DFT results

HSE06 run on TaW6Al (P4/mmm), Si_Al center, sublattice concentration 1/4 finished: DOS within ~0.4 eV of EF = 0.537 states/eV per atom